DFT (r2SCAN) gives the neutral phosphorus self-interstitial in Al₇P₆Sb (R3) (56-atom host supercell) a theoretical largest energy gap near the Fermi level of 0.637 eV and a theoretical HOMO-LUMO energy gap ΔE_HL of 0.000 eV.

DFT (r2SCAN) gives a gold-for-silver substitution in AgRh₂Ba₄ (I4̄2d) (site fraction 1/4) an energy of substitution of -1.14 eV.